{"compound": "Ta2CN", "space_group": "Cmc21", "method": "DFT (LDA)", "V/N [Å³/atom]": 10.7}